Relaxed structures from a DFT study of a free-standing (100) film of 6 cation layers cut from antipolar orthorhombic (Pbca) Hf0.5Zr0.5O2; indexed on a 10.0 × 5.2 × 5.1 Å cell, Hf and Zr in alternate planes, with 2 × (O replaced by NH) on each face per 27 Å² cell

They can include metastable forms, forms that only their symmetry keeps from distorting, and reference structures, such as a clean host or a free molecule. Many lattices were held, and may come from another functional. Learned potentials proposed many of the starting structures, and made any amorphous part.

A film (4 H, 6 Hf, 4 N, 20 O and 6 Zr atoms), relaxed in r2SCAN+rVV10:
40
Lattice="5.0634 0 0 0 5.2385 0 0 0 30.7" pbc="T T F"
H 0.467 1.585 6.999
H 4.36 0.534 7.322
N 5.037 1.151 7.781
O 2.529 3.956 8.093
Zr 3.739 2.711 9.222
Hf 1.375 5.161 9.208
N 2.601 1.276 10.021
O 5.056 4.045 10.212
O 0.048 1.493 10.354
O 2.541 3.942 10.695
Zr 3.865 0.195 11.54
Hf 1.373 2.435 11.574
O 0.691 0.646 12.539
O 3.161 1.918 12.529
O 0.605 3.322 13.226
O 3.185 4.573 13.326
Zr 3.836 2.795 14.262
Hf 1.317 5.048 14.261
O 0.025 1.242 15.186
O 2.535 1.351 15.192
O 0.049 3.971 15.637
O 2.558 3.844 15.656
Zr 3.8 0.17 16.565
Hf 1.266 2.419 16.585
O 1.873 0.641 17.512
O 4.414 1.981 17.485
O 1.861 3.265 18.348
O 4.438 4.592 18.347
Zr 3.851 2.806 19.266
Hf 1.252 5.055 19.271
O 2.573 1.286 20.076
N 0.04 1.329 20.225
O 2.536 3.981 20.732
O 0.01 3.906 20.814
Hf 1.31 2.364 21.434
Zr 3.82 0.31 21.471
O 2.522 1.281 22.617
N 0.013 1.569 23.021
H 4.268 1.945 23.501
H 0.666 1.199 23.701

A film (4 H, 6 Hf, 4 N, 20 O and 6 Zr atoms), relaxed in r2SCAN+rVV10:
40
Lattice="5.0634 0 0 0 5.2385 0 0 0 30.5" pbc="T T F"
H 1.91 3.824 6.986
H 3.368 4.574 7.193
N 2.559 4.196 7.669
O 0.051 3.887 8.074
Zr 3.809 2.929 9.218
Hf 1.255 4.982 9.255
O 2.552 1.288 9.875
O 0.027 1.359 9.957
N 2.524 3.949 10.464
O 5.053 3.904 10.614
Zr 3.777 0.187 11.422
Hf 1.313 2.436 11.418
O 0.705 0.645 12.339
O 3.193 1.975 12.337
O 0.695 3.261 13.177
O 3.216 4.602 13.206
Zr 3.828 2.79 14.12
Hf 1.298 5.041 14.103
O 0.009 1.232 15.024
O 2.516 1.355 15.035
O 2.536 3.857 15.507
O 0.026 3.979 15.496
Zr 3.783 0.175 16.418
Hf 1.243 2.427 16.42
O 4.379 1.997 17.297
O 1.882 0.67 17.394
O 1.836 3.272 18.185
O 4.43 4.583 18.187
Zr 3.782 2.82 19.088
Hf 1.25 5.066 19.129
N 5.047 1.346 19.95
O 2.516 1.318 20.075
O 2.508 4.02 20.578
O 5.041 3.902 20.655
Zr 3.918 0.335 21.324
Hf 1.222 2.373 21.281
O 0.199 1.177 22.527
N 2.699 1.71 22.789
H 3.503 2.132 23.236
H 2.113 1.311 23.514
